Sr(NO<sub>3</sub>)<sub>2</sub> in Pa-3
functional: LAK
ΔE<sub>f</sub>: -1.19 eV atom⁻¹
lab value: formation enthalpy = -233.8 kcal/mol, or -1.1265 eV/atom (298 K)